First-principles data

DFT (PBEsol) gives Sn_Hf^{0} (8-fold site) in Hf2SnSiO8 (I-4m2) (vs. pure elements, 24 atoms/cell) (remark: doubtful: it includes the strain energy of another functional's geometry) a formation energy of 6.55 eV. r2SCAN meta-GGA gives a neutral Zn vacancy in ZnAl2O4 spinel (Fd-3m) (28-atom cell) a mean outward shift of the defect site's first shell of neighbours of 0.098 Å and a largest shift of a host atom of 0.109 Å. DFT (PBEsol) predicts that wurtzite mercuric selenide(11-20) (film thickness 8.7 Å) has an ionization potential of 5.43 eV. Measurements on HgSe (F-43m) find an ionisation energy of 5.8 eV (photoelectric threshold). DFT (PBE) predicts that AgCrTe2(11-20) (R3m) (film thickness 6.2 Å) has a largest spin moment on one atom of 3.205 μB. DFT (PBE) predicts that Heusler VCo2Si(110) (film thickness 6.0 Å) (remark: doubtful) has a density of states within about 0.2 eV of the Fermi level of 0.897 states/eV per atom and a spin polarisation near the Fermi level of 15.61 %. DFT (PBEsol) gives SrCaRu2O6 (I-42m) (remark: doubtful: the cell and its end members may not have kept one structure) an energy of mixing from SrRuO3 and CaRuO3 in the I4/mcm structure of 3.573 meV/atom. DFT (PBEsol) predicts that MgHf2O5 (Cmcm) has a formation energy of -3.43 eV/atom. r2SCAN meta-GGA gives ordered PbS0.5Se0.5(11-20) (R-3m) (film thickness 8.5 Å) an ionization potential of 4.80 eV. PW91 predicts that a freestanding sheet of NbSSe (P6_3mc) (4 layers thick) (remark: doubtful) has a work function of 5.90 eV. PET-MAD-S 1.6 (machine-learned potential) gives TiWN(11-20) (P3m1) (film thickness 7.5 Å) a surface energy of 3.04 J/m2. DFT (PBE) predicts that ordered Cd0.5Zn0.5Sb2(110) (F222) (film thickness 6.9 Å) has an electron affinity of 4.35 eV. DFT (PBEsol) gives W-site vanadium in WReO6 (P4/mbm) (1 out of 4) a density of states within about 0.4 eV of the Fermi level of 0.144 states/eV per atom. DFT (PBEsol) gives BaLa2ZrO6 (P2_1/c) (remark: doubtful) a hole mass (harmonic mean over directions) of 2.953 m_e. PET-OMat-S (machine-learned potential) predicts that FeNi3Si2 (Amm2) has a formation energy of -0.33 eV/atom. PBE+D3(BJ) gives VSe2 (vanadium diselenide) (P-3m1) a magnetic moment of 0.16 μB/atom. DFT (PBE) predicts that Ru3Rh2Al5 (C2/m) (remark: doubtful: it includes the strain energy of another functional's geometry) has a formation energy of -0.82 eV/atom.